Calculated properties

PET-OMat-S (machine-learned potential) gives LaAlTa$_2$S$_8$ in No. 8 (remark: without LO-TO splitting) a highest optical phonon frequency at Γ of 476 cm⁻¹.
DFT (PBE) gives Ta4Mo2RuCo in R-3m (+1% biaxial strain in the (0001) plane) a total magnetic moment per atom of 0.14 μB/atom.
DFT (PBEsol) predicts that Zn$_3$O$_4$ in No. 227 has a lowest zone-center optical phonon frequency (negative if imaginary) of 88.98 cm⁻¹.
DFT (PBE) predicts that Sc$_2$InAlN$_4$ in No. 8 (at 10 GPa) has a lowest zone-center optical phonon frequency (negative if imaginary) of 156.4 cm⁻¹ and a mean clamped-ion dielectric constant of 8.525.